When H-containing B_Si complex near the SiO2/Si(001) interface (model no. 2) (8.0 Å from interface 1 on the Si side) is calculated with TASK (remark: one site in one model; one charge is only metastable; the passivant doesn't stay bonded at the defect; its depth differs with its charge; the same calculation in HSE06 missed its lab check), the transition level above valence band of Si (0/-2) is 1.27 eV and the transition level above valence band of Si (-1/-2) is 1.35 eV. We ran HISS on interstitial H near the interfaces of the Si(110)/SiO2/HfO2 stack (1.2 Å into the Si from interface 1, the upper (110) face of Si against SiO2, bonded to 1 O at charge +1, bonded to 1 Si at charge -1) (remark: one site in one model; its depth differs with its charge; the same calculation in HSE06 missed its lab check) and found that its transition level above valence band of Si (+1/-1) is 1.10 eV.